Computed values

## Y2ScInN4 (R3m), neutral Y vacancy (site 1 of 2), 32-atom cell
DFT-PBEsol results
remark: doubtful
total magnetic moment per cell: 0.441 μB
highest spin moment of any atom: 0.067 μB

## tetragonal perovskite PbTiO3, In_Pb, with 25% indium
RPBE+U results
total magnetic moment per cell: 1 μB
highest spin moment of any atom: 0.407 μB